CoPtSi (space group P4/nmm), ε_[001] = -0.75%, uniaxial / PBEsol+DMFT / largest paramagnetic-state d-shell local moment at long times: 0.222 μB / largest instantaneous d-electron local moment: 1.356 μB / quasiparticle mass enhancement 1/Z: 1.367
Ba3CaSn2O9 (space group P-3m1), under biaxial strain of -3% in the (10-10) plane, other dimensions fixed / vdW-DF2 / electronic DOS in a window of about ±0.4 eV centered on the Fermi energy: 0.885 states/eV per atom / E(ε) − E(0): 23.71 meV atom⁻¹ / average of the two in-plane principal stresses (tension taken as positive): -7.970 GPa
Ba2In3GaO8 (space group P3) / HSE06 / ρ: 5.229 g/cc / average distance from each atom to its closest neighbor: 2.075 Å / a: 5.653 Å / c: 9.371 Å / avg. NN distance at the In site (4 neighbors): 2.027 Å
SbCl5 (space group P6_3/mmc), under 1.5 GPa pressure / DD-RSH-CAM / calculated minimum vertical band gap: 4.433 eV
LaIrCoSi2 (space group I-4m2) / MACE-MPA-0 (machine-learned potential) (remark: without LO-TO splitting) / maximum zone-center phonon frequency (no LO-TO splitting): 360 1/cm
Ca3Ag4In2 (space group C2/m), +1.2% uniaxial strain along [100] / PBEsol / mean atomic volume: 23.8 A^3/atom
NaScTe2 (space group R-3m) / HSE06 / lowest ω_opt(Γ) (< 0 if imaginary): 91.98 1/cm
Sc2PtCu2 (space group I4/mmm), ε_[110] = -1.6%, uniaxial / PBEsol / electronic DOS in a window of about ±0.2 eV centered on the Fermi energy: 0.384 states/eV per atom / E(ε) − E(0): 2.391 meV atom⁻¹ / σ (uniaxial, tension positive): -3.053 GPa